rev-vdW-DF2//r2SCAN+rVV10 run on bare Si(100) slab with buckled Si–Si dimers in p(2×2) periodicity, B2H6 adsorbed, 1.18 nm² surface unit cell (remark: this method missed its lab check on desorption) finished: energy change on adsorption of the intact molecule (negative if bound) = -0.39 eV
r2SCAN-D4//ωB97X-D3(BJ) run on the gas-phase dissociative ionization e⁻ + CHF2CF2CH2F → CHF2CF2CHF⁺ + H + 2 e⁻, parent molecule: 1,1,2,2,3-pentafluoropropane finished: 0 K thermochemical limit for the reaction = 13.26 eV
HSE run on polar orthorhombic (Pca21) ZrO2 with Mn on 3.12% of the cation sites and compensating vacancies on 1.56% of the O sites, stress-free, one quasi-random Zr31MnO63 cell, single domain, axis 1 the long one and 3 along the polarization as counted from fluorite (remark: not checked against measurements) finished: C11 = 338 GPa, C22 = 387 GPa, C33 = 389 GPa, C23 = 128 GPa, C13 = 100 GPa, C12 = 130 GPa
PBEsol ΔSCF on r2SCAN+rVV10 geometries run on dried a-SiO2 slab with a free OH coverage of 1.4 nm⁻² and strained Si exposed at the surface, O atom (in C3H6O; bonded to C, and to Si of the surface) of reacted acetone (inserted into a surface Si-O bond), coverage = 0.69/nm2 (remark: its lab check passed, but had no case like this; one small patch, and a learned potential made the glass; the surface is metastable, as it has a lower form; other products may be lower) finished: O 1s core ionization energy (relative to the vacuum level of the surface with no adsorbate, calibrated using one experimental peak) = 537.98 eV, O 1s relative binding energy (substrate line set to zero) = -0.19 eV
ωB97X-D3(BJ) run on protonolysis reaction Zn(C2H5)2(g) + HCOOH(g) → Zn(C2H5)(HCOO)(g) + C2H6(g) finished: length of the reacting Zn–C bond in the first reactant = 1.96 Å, Mayer bond order in reactant 1 of the Zn–C bond involved in the reaction = 0.97, q_Hirshfeld(Zn) in the first reactant = 0.48 e, R_H–O (reacting bond in reactant 2) = 0.97 Å, H–O Mayer bond order in the second reactant (reacting bond) = 0.95
scalar-relativistic ωB97M-V run on an isolated pair of neutral O and As atoms, lowest electronic state found, relative to the separate atoms (remark: not checked against measurements) finished: interaction potential at an internuclear distance of 1 Å = 33.37 eV, interaction potential at an internuclear distance of 1.1 Å = 15.78 eV, interaction potential at an internuclear distance of 1.2 Å = 5.569 eV, interaction potential at an internuclear distance of 1.3 Å = -0.138 eV, interaction potential at an internuclear distance of 1.4 Å = -3.124 eV
HSE06 ΔSCF on r2SCAN geometries run on β-silicon nitride, complex of oxygen in an interstitial position and oxygen in an interstitial position (O(i)–O(i)), charge 0, on the N site with 3 Si at 1.73 to 1.74 Å, atom: O with 2 Si at 1.61 to 1.71 Å, part of the defect (remark: such values missed their lab check) finished: O 1s XPS chemical shift vs. O on the N site (q = +1) = -3.17 eV
DD-PBE0 on HSE06 geometries run on 4H-silicon carbide (space group #186), nickel atom occupying a silicon lattice site (NiSi), 4H polytype, charge -2, spin 1, on the hexagonal site of Si, about C3v symmetry, nucleus: C with 3 Si at 1.82 to 1.83 Å and 1 Ni at 2.02 Å, 2.02 Å from the atom with the most spin, mean of 3 alike finished: isotropic ¹³C hyperfine coupling constant = 11.7 MHz, b(¹³C) (where A∥ = a + 2b) = 5.05 MHz, integrated spin magnetization in the atom's Voronoi volume = 0.102 electrons
RPBE//rev-vdW-DF2 run on Mo2N(001) slab (β phase, Mo/N termination) with Mo(NH2)Br4 adsorbed (remark: the same calculation in rev-vdW-DF2 missed its lab check) finished: formation energy referenced to solid Mo and gas-phase HBr, NH3 and H2 = -5.25 eV
RPBE ΔSCF on r2SCAN+rVV10 geometries run on clean (010) face of orthorhombic NiSi (Pnma, shortest axis b), C atom (bonded to 2 C and O, and to Ni of the surface) of intact adsorbed hexafluoroacetylacetone (enol), coverage = 0.89/nm2 (remark: its lab check passed, but had no case like this; the thin slab distorts; the surface is metastable, as it has a lower form) finished: C 1s binding energy (referenced to the Fermi level, calibrated to one measured line) = 286.13 eV
harmonic transition-state theory on rev-vdW-DF2 run on the reaction N2H4* → NH2NH* + H* on Mo(110) precovered with 10.7 F per nm², 1.12 nm² cell (remark: this method missed its lab check on clean surfaces' barriers; the layer has a lower arrangement that the search missed; the layer rearranges into a higher form than its reference, and a lower one may exist; any barrier to entering the layer is left out) finished: decadic logarithm of the reactive sticking coefficient at 300 °C in the absence of blocking by the layer = 0.0
rev-vdW-DF2 run on CCCHCO adsorbed on Ru(10-11) (remark: this method missed its lab check) finished: formation energy relative to CH4(g), H2O(g) and H2(g) = 4.18 eV